Computed values

r2SCAN predicts that La₅Ni₂Ge (space group I4/mcm) has a spectral width of the indefinite-permittivity range of 0.00 eV and a mean imaginary part of the interband dielectric function from 800 to 2500 nm of 49.

r2SCAN predicts that Y₂Pt₂Ga (space group C2/c) has a spectral width of the indefinite-permittivity range of 0.00 eV and a mean imaginary part of the interband dielectric function from 800 to 2500 nm of 39.

r2SCAN predicts that SrPdZn (space group P-6m2) has a spectral width of the indefinite-permittivity range of 0.00 eV and a mean imaginary part of the interband dielectric function from 800 to 2500 nm of 18.

r2SCAN predicts that Au₅GeBi₂ (space group Cm) has a spectral width of the indefinite-permittivity range of 0.00 eV and a mean imaginary part of the interband dielectric function from 800 to 2500 nm of 61.

r2SCAN predicts that Ca₄PdAu (space group C2/c) has a spectral width of the indefinite-permittivity range of 0.00 eV and a mean imaginary part of the interband dielectric function from 800 to 2500 nm of 36.

r2SCAN predicts that LaInSn₂ (space group P4/mmm) has a spectral width of the indefinite-permittivity range of 0.00 eV and a mean imaginary part of the interband dielectric function from 800 to 2500 nm of 56.

r2SCAN gives SrPd₂Si₂ (space group P4/nmm) a spectral width of the indefinite-permittivity range of 0.00 eV and a mean imaginary part of the interband dielectric function from 800 to 2500 nm of 37.

r2SCAN predicts that Mg₈PtAg₂ (space group C2/m) has a spectral width of the indefinite-permittivity range of 0.00 eV and a mean imaginary part of the interband dielectric function from 800 to 2500 nm of 40.

r2SCAN predicts that Zr₆TiBi₂ (space group P-62m) has a spectral width of the indefinite-permittivity range of 0.00 eV and a mean imaginary part of the interband dielectric function from 800 to 2500 nm of 43.

r2SCAN predicts that Nb₃Ni (space group Cmmm) has a spectral width of the indefinite-permittivity range of 0.00 eV and a mean imaginary part of the interband dielectric function from 800 to 2500 nm of 62.

r2SCAN predicts that FeCo (space group P4mm) has a spectral width of the indefinite-permittivity range of 0.00 eV and a mean imaginary part of the interband dielectric function from 800 to 2500 nm of 22.

r2SCAN gives Mg₅IrAg₄ (space group P4/mmm) a spectral width of the indefinite-permittivity range of 0.00 eV and a mean imaginary part of the interband dielectric function from 800 to 2500 nm of 30.

r2SCAN predicts that BaCa₂Pd₉ (space group R-3m) has a spectral width of the indefinite-permittivity range of 0.00 eV and a mean imaginary part of the interband dielectric function from 800 to 2500 nm of 35.

r2SCAN gives Sc₅Ru₆Al (space group Immm) a spectral width of the indefinite-permittivity range of 0.00 eV and a mean imaginary part of the interband dielectric function from 800 to 2500 nm of 42.

r2SCAN gives Ba₃Au₂Ga₄ (space group C2/m) a spectral width of the indefinite-permittivity range of 0.00 eV and a mean imaginary part of the interband dielectric function from 800 to 2500 nm of 29.

r2SCAN predicts that La₅RhGa₂ (space group Pbam) has a spectral width of the indefinite-permittivity range of 0.00 eV and a mean imaginary part of the interband dielectric function from 800 to 2500 nm of 43.

r2SCAN gives Ca₂Pd₄Ge₃Sb (space group P-4m2) a spectral width of the indefinite-permittivity range of 0.00 eV and a mean imaginary part of the interband dielectric function from 800 to 2500 nm of 36.

r2SCAN predicts that BaNiPtGe₂ (space group I-4m2) has a spectral width of the indefinite-permittivity range of 0.00 eV and a mean imaginary part of the interband dielectric function from 800 to 2500 nm of 19.

r2SCAN predicts that Ni5Zn2Si (space group I4/mmm) has a spectral width of the indefinite-permittivity range of 0.00 eV and a mean imaginary part of the interband dielectric function from 800 to 2500 nm of 38.

r2SCAN predicts that Sc₂HfZrO (space group P4/mmm) has a spectral width of the indefinite-permittivity range of 0.00 eV and a mean imaginary part of the interband dielectric function from 800 to 2500 nm of 37.

r2SCAN gives MgCuAl₃ (space group P2₁/m) a spectral width of the indefinite-permittivity range of 0.00 eV and a mean imaginary part of the interband dielectric function from 800 to 2500 nm of 92.

r2SCAN predicts that La₆CoRh₂Au (space group R3) has a spectral width of the indefinite-permittivity range of 0.00 eV and a mean imaginary part of the interband dielectric function from 800 to 2500 nm of 38.

r2SCAN predicts that MgNi₇As₂ (space group I4/mmm) has a spectral width of the indefinite-permittivity range of 0.00 eV and a mean imaginary part of the interband dielectric function from 800 to 2500 nm of 44.

r2SCAN predicts that BaMgZn (space group C2/m) has a spectral width of the indefinite-permittivity range of 0.00 eV and a mean imaginary part of the interband dielectric function from 800 to 2500 nm of 26.